Simulation summary

With r2SCAN+rVV10, we obtain for VCsCl₃ (P6₃/mmc) a current spin polarization P (maximized over direction) of 0.0 %, a maximal altermagnetic spin-splitting energy of 0.00 eV, an avg. altermagnetic splitting ΔE_avg of 0.000 eV and an E(lowest non-altermagnetic order) − E(lowest altermagnetic order) of -0.4 meV per magnetic atom.